Calculated properties

nickel cluster (n = 3) on a bare alpha-phase Al2O3(0001) substrate (unreacted with the surface) was studied in DFT-PBEsol (remark: the same calculation in r2SCAN+rVV10 missed its lab check; the heaped form may be barely stable, or a saddle; the flat form isn't level), where its energy of the heaped or upright form less the flat-lying form equals 0.65 eV. Au 3-atom cluster supported on TiN(111) with a complete NH layer occupying the next layer of N sites (unreacted with the surface) was studied in DFT-PBEsol (remark: the same calculation in r2SCAN+rVV10 missed its lab check; an idealized termination), where its energy of the heaped or upright form less the flat-lying form equals 0.56 eV. Within r2SCAN+rVV10, a 6-atom Au cluster on α-cristobalite SiO2(101) with 4.9 F per nm² (unreacted with the surface) (remark: this method missed its lab check; the flat form isn't level) is found to have an energy of the heaped or upright form less the flat-lying form of 0.04 eV. Within r2SCAN+rVV10, Au_6 on single-layer MoS2 (unreacted with the surface) (remark: this method missed its lab check; the flat form isn't level) is found to have an energy of the heaped or upright form less the flat-lying form of -0.11 eV. Ir_4 supported on CH3-passivated Si(111), every top-layer Si atom capped by a single CH3 (unreacted with the surface) was studied in DFT-PBEsol (remark: the same calculation in r2SCAN+rVV10 missed its lab check), where its energy of the heaped or upright form less the flat-lying form equals -1.28 eV. Ru_3 on single-layer WSe2 (unreacted with the surface) was studied in rev-vdW-DF2 (remark: the same calculation in r2SCAN+rVV10 missed its lab check; the flat form isn't level), where its energy of the heaped or upright form less the flat-lying form equals -0.47 eV. Pd cluster with 4 atoms on Cu(111) (unreacted with the surface) was studied in DFT-PBEsol (remark: the same calculation in r2SCAN+rVV10 missed its lab check; a larger cell may hold a lower, longer shape), where its energy of the heaped or upright form less the flat-lying form equals 1.40 eV. Ag_3 on Ru(0001)-(2×2)-O (0.25 ML, hcp sites) (unreacted with the surface) was studied in RPBE (remark: the same calculation in r2SCAN+rVV10 missed its lab check), where its energy of the heaped or upright form less the flat-lying form equals 0.36 eV.